Calculated properties

orthorhombic Ti$_{3}$SiO$_{8}$ (Immm, No. 71); PBE0 (remark: doubtful: it includes the strain energy of another functional's geometry); excess enthalpy over a mechanical mixture of P42/mnm TiO$_{2}$ and P42/mnm SiO$_{2}$ 48.54 meV/atom